Simulation summary

hydroxylated α-Al2O3(0001), with 15.3 bridging OH per nm², O atom (in C2H6AlO3; bonded to 2 O) of the adsorbed product of the step O-AlMe2* + O3 → O-AlMe(OOOMe)* (earlier: AlMe3 monomer binds at O-H and loses Me as CH4), coverage 0.73 per nm² by r2SCAN+rVV10 (remark: the product may have lower forms) -> shortest bond length O-O 1.43 Å, longest bond length O-O 1.46 Å, height above the adsorbate-free surface's top heavy atom 3.1 Å
hydroxylated wurtzite ZnO(0001), with 5.6 bridging OH per nm², O atom (in C2H5O3Zn; bonded to 2 O) of the adsorbed product of the step O-ZnEt* + O3 → O-Zn(CH2CH2-OOOH)* (earlier: ZnEt2 binds at O-H and loses Et as C2H6), coverage 0.92 per nm² by r2SCAN+rVV10 (remark: the slab has an unscreened polarization field; the product may have lower forms) -> shortest bond length O-O 1.42 Å, longest bond length O-O 1.47 Å, height above the adsorbate-free surface's top heavy atom 1.0 Å